Relaxed structures from a DFT study of Re at the Σ5 (310)[001] symmetric tilt grain boundary in fcc Cu

They can include metastable forms and reference structures, such as a clean host or a free molecule. Learned potentials proposed many of the starting structures, and made any amorphous part.

A periodic cell (Cu159Re, net moment 0.8 μB), relaxed in r2SCAN with the first 24 atoms held:
160
Lattice="7.1513 5.6536 0 -7.1513 5.6536 0 0 0 23.2678" pbc="T T T"
Cu 0.894 0.896 0
Cu -4.469 4.713 0
Cu -0.894 4.713 0
Cu 2.682 4.714 0
Cu -2.682 6.549 0
Cu 0.894 6.549 0
Cu 4.47 6.549 0
Cu -0.894 10.367 0
Cu -2.681 3.13 1.147
Cu 0.894 3.131 1.147
Cu -2.682 8.784 1.147
Cu 0.894 8.784 1.147
Cu -0.894 1.404 1.563
Cu -4.469 7.059 1.563
Cu -0.894 7.058 1.563
Cu 2.682 7.058 1.563
Cu -0.894 1.404 21.704
Cu -4.469 7.059 21.704
Cu -0.894 7.058 21.704
Cu 2.682 7.058 21.704
Cu -2.681 3.13 22.12
Cu 0.894 3.131 22.12
Cu -2.682 8.784 22.12
Cu 0.894 8.784 22.12
Cu -6.257 5.358 2.098
Cu -2.681 5.359 2.1
Cu 0.894 5.358 2.099
Cu 4.469 5.357 2.099
Cu -4.469 3.697 2.705
Cu -0.893 3.697 2.705
Cu 2.681 3.696 2.709
Cu -0.891 9.351 2.706
Cu 0.895 1.958 3.291
Cu -2.68 7.614 3.294
Cu 0.894 7.611 3.291
Cu 4.47 7.61 3.29
Cu -4.467 5.935 3.829
Cu -0.894 5.935 3.83
Cu 2.683 5.936 3.828
Cu 6.259 5.936 3.828
Cu -2.681 4.243 4.391
Cu 0.893 4.247 4.393
Cu 4.471 4.244 4.389
Cu 0.896 9.899 4.392
Cu -0.892 2.546 4.972
Cu 2.684 2.545 4.975
Cu -0.891 8.2 4.974
Cu 2.684 8.2 4.972
Cu 0.898 0.846 5.539
Cu -2.679 6.5 5.541
Cu 0.893 6.5 5.538
Cu 4.472 6.502 5.54
Cu -4.464 4.812 6.096
Cu -0.894 4.813 6.097
Cu 2.688 4.813 6.088
Cu -0.894 10.466 6.089
Cu -2.679 3.113 6.663
Cu 0.895 3.116 6.657
Cu -2.679 8.762 6.664
Cu 0.896 8.769 6.656
Cu -0.889 1.415 7.237
Cu -4.459 7.069 7.245
Cu -0.897 7.068 7.246
Cu 2.685 7.069 7.238
Cu -6.247 5.38 7.798
Cu -2.679 5.375 7.806
Cu 0.892 5.381 7.798
Cu 4.473 5.376 7.802
Cu -4.461 3.701 8.346
Cu -0.895 3.701 8.346
Cu 2.689 3.704 8.336
Cu -0.891 9.356 8.335
Cu 0.905 1.962 8.915
Cu 0.893 7.615 8.917
Cu 4.474 7.62 8.931
Cu -2.676 7.61 8.956
Cu 2.686 5.953 9.522
Cu 6.263 5.95 9.519
Cu -4.456 5.96 9.552
Cu -0.899 5.961 9.552
Cu 0.903 4.254 10.045
Cu 0.897 9.908 10.046
Cu -2.676 4.264 10.096
Cu 4.474 4.268 10.085
Cu -0.872 2.512 10.482
Cu 2.687 2.545 10.487
Cu -0.889 8.203 10.488
Cu 2.671 8.169 10.485
Cu 0.915 0.954 11.637
Cu -4.498 4.73 11.632
Cu -0.853 4.723 11.63
Cu 2.664 4.784 11.632
Re -2.674 6.603 11.638
Cu 0.88 6.606 11.627
Cu 4.473 6.602 11.626
Cu -0.867 10.439 11.632
Cu -0.874 2.512 12.782
Cu 2.684 2.551 12.779
Cu -0.884 8.203 12.78
Cu 2.67 8.167 12.783
Cu -2.678 4.263 13.167
Cu 0.902 4.256 13.22
Cu 4.476 4.268 13.179
Cu 0.897 9.908 13.217
Cu 2.686 5.95 13.745
Cu -4.454 5.962 13.715
Cu -0.901 5.961 13.71
Cu 6.263 5.95 13.745
Cu 0.904 1.963 14.35
Cu -2.677 7.613 14.309
Cu 4.474 7.62 14.334
Cu 0.893 7.615 14.351
Cu -4.46 3.701 14.919
Cu -0.896 3.702 14.919
Cu 2.688 3.705 14.933
Cu -0.892 9.358 14.932
Cu -6.246 5.381 15.466
Cu -2.677 5.376 15.46
Cu 0.89 5.38 15.467
Cu 4.475 5.376 15.463
Cu -0.89 1.416 16.027
Cu -4.46 7.069 16.022
Cu -0.897 7.067 16.021
Cu 2.686 7.069 16.027
Cu -2.679 3.114 16.603
Cu 0.896 3.116 16.61
Cu -2.679 8.762 16.601
Cu 0.897 8.77 16.609
Cu -4.465 4.812 17.169
Cu -0.894 4.812 17.17
Cu 2.687 4.814 17.178
Cu -0.895 10.469 17.177
Cu 0.898 0.846 17.727
Cu -2.68 6.499 17.724
Cu 0.895 6.5 17.728
Cu 4.472 6.503 17.726
Cu -0.892 2.547 18.295
Cu 2.683 2.545 18.292
Cu -0.892 8.199 18.291
Cu 2.684 8.2 18.294
Cu -2.681 4.243 18.875
Cu 0.895 4.247 18.875
Cu 4.471 4.245 18.877
Cu 0.896 9.9 18.873
Cu -4.467 5.935 19.437
Cu -0.895 5.935 19.437
Cu 2.683 5.937 19.439
Cu 6.258 5.936 19.439
Cu 0.895 1.958 19.976
Cu -2.68 7.613 19.972
Cu 0.895 7.611 19.975
Cu 4.471 7.611 19.977
Cu -4.47 3.697 20.562
Cu -0.894 3.697 20.562
Cu 2.681 3.696 20.559
Cu -0.892 9.35 20.56
Cu -6.256 5.359 21.167
Cu -2.681 5.359 21.167
Cu 0.895 5.358 21.168
Cu 4.472 5.358 21.167

A periodic cell (Cu159Re), relaxed in r2SCAN with the first 24 atoms held:
160
Lattice="7.1513 5.6536 0 -7.1513 5.6536 0 0 0 23.2678" pbc="T T T"
Cu 0.894 0.896 0
Cu -4.469 4.713 0
Cu -0.894 4.713 0
Cu 2.682 4.714 0
Cu -2.682 6.549 0
Cu 0.894 6.549 0
Cu 4.47 6.549 0
Cu -0.894 10.367 0
Cu -2.681 3.13 1.147
Cu 0.894 3.131 1.147
Cu -2.682 8.784 1.147
Cu 0.894 8.784 1.147
Cu -0.894 1.404 1.563
Cu -4.469 7.059 1.563
Cu -0.894 7.058 1.563
Cu 2.682 7.058 1.563
Cu -0.894 1.404 21.704
Cu -4.469 7.059 21.704
Cu -0.894 7.058 21.704
Cu 2.682 7.058 21.704
Cu -2.681 3.13 22.12
Cu 0.894 3.131 22.12
Cu -2.682 8.784 22.12
Cu 0.894 8.784 22.12
Cu -6.253 5.359 2.096
Cu -2.679 5.357 2.098
Cu 0.891 5.358 2.097
Cu 4.468 5.359 2.096
Cu -4.466 3.698 2.703
Cu -0.894 3.694 2.706
Cu 2.679 3.701 2.703
Cu -0.893 9.357 2.69
Cu 0.893 1.956 3.286
Cu -2.681 7.614 3.287
Cu 0.895 7.614 3.287
Cu 4.471 7.61 3.287
Cu -4.465 5.935 3.825
Cu -0.892 5.934 3.825
Cu 2.679 5.936 3.823
Cu 6.26 5.937 3.825
Cu -2.677 4.242 4.391
Cu 0.892 4.243 4.391
Cu 4.473 4.248 4.378
Cu 0.894 9.9 4.379
Cu -0.891 2.539 4.973
Cu 2.68 2.547 4.963
Cu -0.891 8.206 4.955
Cu 2.686 8.201 4.963
Cu 0.902 0.844 5.533
Cu -2.678 6.502 5.529
Cu 0.895 6.503 5.528
Cu 4.467 6.5 5.534
Cu -4.459 4.812 6.084
Cu -0.892 4.806 6.088
Cu 2.68 4.813 6.082
Cu -0.891 10.467 6.08
Cu -2.687 8.779 6.642
Cu 0.905 8.78 6.642
Cu -2.681 3.106 6.658
Cu 0.899 3.104 6.658
Cu -0.89 1.402 7.237
Cu -4.458 7.069 7.232
Cu -0.889 7.09 7.213
Cu 2.679 7.07 7.233
Cu -6.238 5.379 7.795
Cu -2.666 5.381 7.799
Cu 0.886 5.38 7.796
Cu 4.458 5.381 7.796
Cu -4.454 3.71 8.339
Cu -0.888 3.667 8.343
Cu 2.677 3.711 8.339
Cu -0.89 9.382 8.32
Cu 0.916 1.945 8.933
Cu 4.457 7.6 8.934
Cu -2.681 7.66 8.908
Cu 0.903 7.659 8.91
Cu -4.433 5.961 9.538
Cu 2.653 5.961 9.535
Cu 6.263 5.95 9.512
Re -0.889 5.972 9.574
Cu -2.685 4.221 10.084
Cu 0.907 4.219 10.082
Cu 4.461 4.302 10.075
Cu 0.909 9.952 10.073
Cu -0.889 2.489 10.496
Cu 2.716 2.535 10.495
Cu 2.661 8.188 10.495
Cu -0.893 8.282 10.493
Cu 0.937 0.961 11.618
Cu -4.451 4.77 11.649
Cu 2.669 4.777 11.649
Cu -2.617 6.59 11.587
Cu 0.838 6.596 11.573
Cu 4.437 6.618 11.633
Cu -0.889 10.493 11.648
Cu -0.889 4.69 11.69
Cu -0.887 2.473 12.8
Cu 2.701 2.522 12.789
Cu -0.888 8.199 12.787
Cu 2.667 8.169 12.789
Cu -2.684 4.228 13.223
Cu 0.904 4.231 13.225
Cu 4.471 4.264 13.201
Cu 0.902 9.916 13.203
Cu -4.453 5.954 13.748
Cu -0.891 5.956 13.742
Cu 6.263 5.937 13.783
Cu 2.674 5.953 13.752
Cu 0.908 1.95 14.352
Cu -2.672 7.619 14.353
Cu 0.892 7.617 14.355
Cu 4.466 7.604 14.351
Cu -4.469 3.696 14.934
Cu -0.891 3.695 14.922
Cu 2.688 3.697 14.935
Cu -0.891 9.347 14.934
Cu -6.249 5.374 15.476
Cu -2.677 5.376 15.469
Cu 0.894 5.376 15.471
Cu 4.469 5.375 15.477
Cu -0.891 1.416 16.042
Cu -4.463 7.068 16.04
Cu -0.892 7.064 16.033
Cu 2.682 7.069 16.041
Cu -2.677 3.11 16.612
Cu 0.895 3.11 16.613
Cu -2.679 8.768 16.617
Cu 0.896 8.768 16.616
Cu -4.464 4.811 17.18
Cu -0.894 4.807 17.178
Cu 2.681 4.811 17.181
Cu -0.892 10.465 17.18
Cu 0.898 0.843 17.738
Cu -2.678 6.498 17.732
Cu 0.894 6.498 17.733
Cu 4.47 6.497 17.738
Cu -0.893 2.543 18.304
Cu 2.683 2.545 18.303
Cu -0.892 8.197 18.296
Cu 2.683 8.199 18.303
Cu -2.681 4.242 18.881
Cu 0.894 4.242 18.88
Cu 4.47 4.243 18.881
Cu 0.897 9.897 18.881
Cu -4.466 5.934 19.443
Cu -0.893 5.933 19.442
Cu 2.68 5.934 19.443
Cu 6.259 5.933 19.442
Cu 0.895 1.957 19.98
Cu -2.68 7.61 19.979
Cu 0.894 7.611 19.98
Cu 4.469 7.61 19.981
Cu -4.47 3.699 20.568
Cu -0.894 3.697 20.566
Cu 2.682 3.698 20.566
Cu -0.893 9.349 20.56
Cu -6.257 5.359 21.169
Cu -2.68 5.357 21.17
Cu 0.894 5.357 21.17
Cu 4.471 5.358 21.169

A periodic cell (Cu159Re), relaxed in r2SCAN with the first 24 atoms held:
160
Lattice="7.1513 5.6536 0 -7.1513 5.6536 0 0 0 23.2678" pbc="T T T"
Cu 0.894 0.896 0
Cu -4.469 4.713 0
Cu -0.894 4.713 0
Cu 2.682 4.714 0
Cu -2.682 6.549 0
Cu 0.894 6.549 0
Cu 4.47 6.549 0
Cu -0.894 10.367 0
Cu -2.681 3.13 1.147
Cu 0.894 3.131 1.147
Cu -2.682 8.784 1.147
Cu 0.894 8.784 1.147
Cu -0.894 1.404 1.563
Cu -4.469 7.059 1.563
Cu -0.894 7.058 1.563
Cu 2.682 7.058 1.563
Cu -0.894 1.404 21.704
Cu -4.469 7.059 21.704
Cu -0.894 7.058 21.704
Cu 2.682 7.058 21.704
Cu -2.681 3.13 22.12
Cu 0.894 3.131 22.12
Cu -2.682 8.784 22.12
Cu 0.894 8.784 22.12
Cu -6.255 5.357 2.096
Cu -2.679 5.356 2.096
Cu 0.892 5.356 2.095
Cu 4.468 5.356 2.096
Cu -4.468 3.694 2.7
Cu -0.892 3.693 2.706
Cu 2.681 3.693 2.702
Cu -0.893 9.347 2.7
Cu 0.89 1.951 3.284
Cu -2.681 7.606 3.287
Cu 0.893 7.606 3.288
Cu 4.474 7.605 3.283
Cu -4.466 5.93 3.82
Cu -0.892 5.927 3.828
Cu 2.679 5.929 3.822
Cu 6.258 5.929 3.815
Cu -2.68 4.236 4.386
Cu 0.895 4.233 4.386
Cu 4.467 4.238 4.378
Cu 0.898 9.892 4.378
Cu -0.893 2.527 4.97
Cu 2.679 2.535 4.96
Cu -0.893 8.189 4.962
Cu 2.689 8.19 4.959
Cu 0.903 0.842 5.53
Cu -2.684 6.485 5.53
Cu 0.898 6.483 5.53
Cu 4.462 6.495 5.531
Cu -4.464 4.802 6.083
Cu -0.892 4.788 6.085
Cu 2.682 4.8 6.084
Cu -0.891 10.476 6.065
Cu -2.688 8.759 6.637
Cu 0.903 8.756 6.636
Cu -2.685 3.102 6.659
Cu 0.9 3.1 6.658
Cu -0.893 1.41 7.242
Cu -0.889 7.03 7.227
Cu -4.458 7.067 7.236
Cu 2.676 7.067 7.237
Cu -6.234 5.388 7.798
Cu -2.69 5.36 7.8
Cu 0.908 5.359 7.798
Cu 4.45 5.391 7.801
Cu -4.471 3.692 8.345
Cu -0.891 3.691 8.338
Cu 2.69 3.691 8.349
Re -0.893 9.34 8.366
Cu 0.9 1.964 8.931
Cu -2.692 7.59 8.938
Cu 0.909 7.589 8.937
Cu 4.468 7.621 8.934
Cu -4.476 5.946 9.542
Cu -0.89 5.927 9.519
Cu 2.693 5.947 9.546
Cu 6.256 5.976 9.55
Cu 4.458 4.244 10.108
Cu -2.681 4.256 10.072
Cu 0.901 4.252 10.067
Cu 0.91 9.899 10.103
Cu -0.89 2.549 10.498
Cu 2.677 2.522 10.504
Cu -0.892 8.111 10.542
Cu 2.689 8.181 10.502
Cu -0.887 4.787 11.639
Cu -0.889 10.415 11.644
Cu 0.897 0.953 11.663
Cu -4.447 4.778 11.653
Cu 2.663 4.772 11.655
Cu -2.685 6.61 11.703
Cu 0.906 6.612 11.694
Cu 4.471 6.607 11.661
Cu -0.89 2.536 12.79
Cu 2.674 2.545 12.799
Cu -0.889 8.203 12.825
Cu 2.7 8.202 12.797
Cu -2.665 4.266 13.219
Cu 0.886 4.263 13.223
Cu 4.467 4.268 13.208
Cu 0.907 9.924 13.208
Cu -0.889 5.972 13.742
Cu 2.686 5.969 13.749
Cu 6.26 5.959 13.738
Cu -4.465 5.969 13.751
Cu 0.892 1.97 14.356
Cu -2.685 7.63 14.351
Cu 0.908 7.63 14.35
Cu 4.479 7.625 14.355
Cu -4.46 3.715 14.94
Cu -0.891 3.711 14.94
Cu 2.68 3.714 14.941
Cu -0.89 9.374 14.941
Cu -6.252 5.387 15.474
Cu -2.675 5.391 15.474
Cu 0.895 5.392 15.475
Cu 4.471 5.387 15.475
Cu -0.892 1.421 16.034
Cu -4.468 7.08 16.038
Cu -0.89 7.081 16.033
Cu 2.688 7.08 16.039
Cu -2.677 3.123 16.621
Cu 0.895 3.123 16.621
Cu -2.679 8.775 16.613
Cu 0.898 8.775 16.614
Cu -4.465 4.822 17.184
Cu -0.892 4.821 17.184
Cu 2.682 4.822 17.184
Cu -0.891 10.476 17.183
Cu 0.897 0.854 17.735
Cu -2.679 6.507 17.735
Cu 0.897 6.507 17.734
Cu 4.472 6.506 17.735
Cu -0.892 2.55 18.303
Cu 2.685 2.553 18.303
Cu -0.892 8.207 18.301
Cu 2.683 8.207 18.304
Cu 4.471 4.248 18.88
Cu -2.68 4.25 18.885
Cu 0.895 4.25 18.884
Cu 0.896 9.903 18.881
Cu -4.469 5.939 19.445
Cu -0.892 5.941 19.441
Cu 2.683 5.939 19.444
Cu 6.259 5.939 19.442
Cu 0.896 1.962 19.979
Cu -2.68 7.614 19.98
Cu 0.895 7.614 19.98
Cu 4.47 7.615 19.98
Cu -4.47 3.702 20.569
Cu -0.894 3.701 20.565
Cu 2.683 3.701 20.568
Cu -0.893 9.354 20.567
Cu -6.258 5.36 21.169
Cu -2.679 5.36 21.17
Cu 0.895 5.36 21.17
Cu 4.471 5.359 21.168

A periodic cell (Cu159Re), relaxed in r2SCAN with the first 24 atoms held:
160
Lattice="7.1513 5.6536 0 -7.1513 5.6536 0 0 0 23.2678" pbc="T T T"
Cu 0.894 0.896 0
Cu -4.469 4.713 0
Cu -0.894 4.713 0
Cu 2.682 4.714 0
Cu -2.682 6.549 0
Cu 0.894 6.549 0
Cu 4.47 6.549 0
Cu -0.894 10.367 0
Cu -2.681 3.13 1.147
Cu 0.894 3.131 1.147
Cu -2.682 8.784 1.147
Cu 0.894 8.784 1.147
Cu -0.894 1.404 1.563
Cu -4.469 7.059 1.563
Cu -0.894 7.058 1.563
Cu 2.682 7.058 1.563
Cu -0.894 1.404 21.704
Cu -4.469 7.059 21.704
Cu -0.894 7.058 21.704
Cu 2.682 7.058 21.704
Cu -2.681 3.13 22.12
Cu 0.894 3.131 22.12
Cu -2.682 8.784 22.12
Cu 0.894 8.784 22.12
Cu -6.258 5.356 2.098
Cu -2.681 5.355 2.097
Cu 0.895 5.356 2.098
Cu 4.471 5.357 2.102
Cu -4.468 3.694 2.704
Cu -0.893 3.694 2.704
Cu 2.683 3.695 2.703
Cu -0.894 9.348 2.703
Cu 0.894 1.954 3.287
Cu -2.681 7.605 3.288
Cu 0.894 7.609 3.288
Cu 4.471 7.606 3.283
Cu -4.468 5.931 3.823
Cu -0.893 5.93 3.824
Cu 2.682 5.93 3.828
Cu 6.26 5.93 3.826
Cu -2.679 4.238 4.388
Cu 0.895 4.236 4.386
Cu 4.471 4.236 4.388
Cu 0.895 9.891 4.386
Cu -0.898 2.535 4.964
Cu 2.684 2.538 4.968
Cu -0.893 8.193 4.969
Cu 2.69 8.19 4.963
Cu 0.896 0.839 5.53
Cu -2.679 6.491 5.534
Cu 0.893 6.493 5.531
Cu 4.471 6.483 5.534
Cu -4.462 4.803 6.084
Cu -0.893 4.801 6.084
Cu 2.684 4.803 6.087
Cu -0.892 10.456 6.087
Cu 0.891 3.102 6.646
Cu 0.904 8.756 6.644
Cu -2.68 3.094 6.654
Cu -2.681 8.754 6.655
Cu -0.893 1.402 7.231
Cu -4.462 7.056 7.233
Cu -0.894 7.056 7.232
Cu 2.688 7.056 7.23
Cu -6.247 5.364 7.785
Cu -2.678 5.364 7.797
Cu 0.89 5.364 7.785
Cu 4.472 5.363 7.821
Cu -4.457 3.687 8.335
Cu -0.899 3.684 8.335
Cu 2.678 3.687 8.33
Cu -0.883 9.338 8.327
Cu 0.896 1.954 8.902
Cu -2.676 7.601 8.947
Cu 0.901 7.609 8.901
Cu 4.473 7.602 8.935
Cu -4.469 5.943 9.521
Cu -0.885 5.941 9.522
Cu 2.66 5.954 9.529
Cu 6.287 5.952 9.527
Cu 0.877 4.241 10.047
Cu 0.92 9.898 10.046
Cu -2.677 4.244 10.068
Re 4.474 4.239 10.148
Cu -0.88 2.517 10.492
Cu 2.645 2.504 10.496
Cu -0.846 8.157 10.496
Cu 2.675 8.174 10.492
Cu -4.465 4.766 11.633
Cu -0.889 4.761 11.633
Cu -2.676 6.622 11.64
Cu 4.468 6.561 11.611
Cu 0.924 0.961 11.664
Cu 2.594 4.788 11.667
Cu 0.873 6.613 11.66
Cu -0.799 10.446 11.666
Cu -0.898 2.528 12.79
Cu 2.683 2.554 12.789
Cu -0.884 8.21 12.788
Cu 2.696 8.185 12.79
Cu 4.474 4.283 13.14
Cu -2.676 4.26 13.194
Cu 0.863 4.258 13.245
Cu 0.935 9.915 13.245
Cu -4.452 5.971 13.734
Cu -0.902 5.972 13.73
Cu 2.671 5.96 13.761
Cu 6.276 5.96 13.762
Cu 0.9 1.967 14.348
Cu -2.676 7.643 14.343
Cu 0.897 7.622 14.347
Cu 4.475 7.62 14.351
Cu -4.45 3.705 14.944
Cu -0.906 3.705 14.943
Cu 2.689 3.713 14.93
Cu -0.894 9.367 14.93
Cu -6.245 5.384 15.482
Cu -2.678 5.39 15.462
Cu 0.889 5.384 15.48
Cu 4.472 5.378 15.462
Cu -0.893 1.418 16.037
Cu -4.462 7.079 16.028
Cu -0.893 7.078 16.027
Cu 2.687 7.072 16.037
Cu -2.679 3.12 16.624
Cu 0.895 3.118 16.613
Cu -2.679 8.777 16.611
Cu 0.9 8.773 16.613
Cu -4.463 4.822 17.182
Cu -0.896 4.822 17.183
Cu 2.682 4.816 17.182
Cu -0.891 10.47 17.181
Cu 0.899 0.852 17.731
Cu -2.679 6.507 17.729
Cu 0.895 6.505 17.732
Cu 4.471 6.502 17.733
Cu -0.892 2.551 18.301
Cu 2.684 2.55 18.297
Cu -0.892 8.203 18.297
Cu 2.684 8.205 18.302
Cu -2.68 4.25 18.886
Cu 0.892 4.248 18.881
Cu 4.471 4.247 18.879
Cu 0.898 9.902 18.88
Cu -4.467 5.939 19.444
Cu -0.893 5.939 19.443
Cu 2.682 5.939 19.44
Cu 6.26 5.939 19.439
Cu 0.896 1.96 19.977
Cu -2.68 7.612 19.979
Cu 0.894 7.613 19.978
Cu 4.471 7.613 19.981
Cu -4.47 3.7 20.569
Cu -0.893 3.699 20.567
Cu 2.682 3.699 20.563
Cu -0.893 9.354 20.564
Cu -6.257 5.36 21.17
Cu -2.679 5.359 21.172
Cu 0.896 5.359 21.169
Cu 4.47 5.359 21.166

A periodic cell (Cu159Re), relaxed in r2SCAN with the first 24 atoms held:
160
Lattice="7.1513 5.6536 0 -7.1513 5.6536 0 0 0 23.2678" pbc="T T T"
Cu 0.894 0.896 0
Cu -4.469 4.713 0
Cu -0.894 4.713 0
Cu 2.682 4.714 0
Cu -2.682 6.549 0
Cu 0.894 6.549 0
Cu 4.47 6.549 0
Cu -0.894 10.367 0
Cu -2.681 3.13 1.147
Cu 0.894 3.131 1.147
Cu -2.682 8.784 1.147
Cu 0.894 8.784 1.147
Cu -0.894 1.404 1.563
Cu -4.469 7.059 1.563
Cu -0.894 7.058 1.563
Cu 2.682 7.058 1.563
Cu -0.894 1.404 21.704
Cu -4.469 7.059 21.704
Cu -0.894 7.058 21.704
Cu 2.682 7.058 21.704
Cu -2.681 3.13 22.12
Cu 0.894 3.131 22.12
Cu -2.682 8.784 22.12
Cu 0.894 8.784 22.12
Cu -6.258 5.358 2.097
Cu -2.682 5.356 2.098
Cu 0.894 5.359 2.098
Cu 4.47 5.356 2.091
Cu -4.468 3.697 2.701
Cu -0.894 3.697 2.701
Cu 2.682 3.696 2.702
Cu -0.894 9.35 2.7
Cu 0.894 1.954 3.286
Cu -2.681 7.608 3.287
Cu 0.895 7.609 3.287
Cu 4.471 7.61 3.289
Cu -4.469 5.933 3.825
Cu -0.892 5.934 3.825
Cu 2.69 5.931 3.821
Cu 6.253 5.929 3.822
Cu -2.68 4.24 4.388
Cu 0.895 4.241 4.381
Cu 4.471 4.235 4.383
Cu 0.894 9.895 4.38
Cu -0.892 2.539 4.964
Cu 2.683 2.542 4.964
Cu -0.892 8.196 4.964
Cu 2.686 8.196 4.965
Cu 0.889 0.839 5.528
Cu -2.681 6.493 5.528
Cu 0.905 6.494 5.526
Cu 4.471 6.488 5.534
Cu -4.471 4.805 6.081
Cu -0.887 4.804 6.08
Cu 2.684 4.807 6.087
Cu -0.891 10.462 6.087
Cu 0.893 3.108 6.646
Cu 0.9 8.763 6.646
Cu -2.68 3.102 6.652
Cu -2.68 8.767 6.66
Cu -0.896 1.409 7.236
Cu -4.477 7.062 7.225
Cu -0.88 7.061 7.221
Cu 2.691 7.064 7.237
Cu -6.259 5.376 7.791
Cu -2.677 5.358 7.79
Cu 0.902 5.377 7.791
Cu 4.472 5.379 7.81
Cu -4.468 3.7 8.335
Cu -0.886 3.699 8.334
Cu 2.673 3.709 8.35
Cu -0.876 9.36 8.348
Cu 0.877 1.965 8.911
Cu 0.917 7.62 8.91
Cu 4.473 7.621 8.931
Re -2.677 7.615 8.985
Cu -4.508 5.949 9.54
Cu -0.847 5.947 9.539
Cu 2.682 5.962 9.542
Cu 6.264 5.96 9.541
Cu -2.677 4.271 10.062
Cu 0.894 4.265 10.071
Cu 4.473 4.269 10.106
Cu 0.902 9.919 10.073
Cu -0.889 2.539 10.491
Cu 2.608 2.543 10.532
Cu -0.813 8.196 10.534
Cu 2.685 8.194 10.492
Cu -2.68 6.633 11.533
Cu -4.464 4.767 11.647
Cu -0.89 4.768 11.647
Cu 4.473 6.604 11.622
Cu 0.881 0.944 11.674
Cu 2.68 4.772 11.651
Cu 0.916 6.603 11.678
Cu -0.883 10.425 11.652
Cu -0.895 2.527 12.788
Cu 2.706 2.519 12.815
Cu -0.907 8.175 12.816
Cu 2.691 8.183 12.788
Cu -2.677 4.247 13.207
Cu 0.901 4.245 13.203
Cu 4.475 4.26 13.216
Cu 0.896 9.899 13.204
Cu 2.688 5.954 13.749
Cu -4.46 5.941 13.758
Cu -0.896 5.943 13.756
Cu 6.26 5.954 13.752
Cu 0.901 1.954 14.343
Cu 0.898 7.609 14.344
Cu -2.677 7.609 14.38
Cu 4.474 7.613 14.353
Cu -4.467 3.694 14.937
Cu -0.887 3.694 14.936
Cu 2.688 3.7 14.942
Cu -0.892 9.355 14.943
Cu -6.253 5.371 15.473
Cu -2.677 5.368 15.476
Cu 0.899 5.372 15.472
Cu 4.473 5.375 15.48
Cu -0.889 1.409 16.034
Cu -4.47 7.064 16.043
Cu -0.886 7.065 16.041
Cu 2.685 7.063 16.034
Cu -2.677 3.111 16.615
Cu 0.897 3.109 16.612
Cu -2.679 8.766 16.629
Cu 0.898 8.763 16.612
Cu -4.466 4.81 17.183
Cu -0.891 4.81 17.183
Cu 2.684 4.809 17.187
Cu -0.892 10.463 17.188
Cu 0.895 0.842 17.736
Cu -2.679 6.495 17.734
Cu 0.899 6.496 17.735
Cu 4.473 6.498 17.736
Cu -0.892 2.542 18.299
Cu 2.682 2.543 18.305
Cu -0.889 8.197 18.304
Cu 2.685 8.196 18.299
Cu -2.679 4.241 18.883
Cu 0.894 4.241 18.881
Cu 4.471 4.243 18.889
Cu 0.898 9.895 18.88
Cu -4.468 5.933 19.444
Cu -0.893 5.933 19.444
Cu 2.684 5.933 19.446
Cu 6.258 5.933 19.446
Cu 0.894 1.955 19.98
Cu -2.68 7.61 19.978
Cu 0.896 7.609 19.979
Cu 4.471 7.609 19.981
Cu -4.469 3.695 20.565
Cu -0.894 3.695 20.565
Cu 2.679 3.697 20.568
Cu -0.891 9.351 20.567
Cu -6.255 5.358 21.17
Cu -2.682 5.358 21.17
Cu 0.893 5.358 21.169
Cu 4.471 5.357 21.175
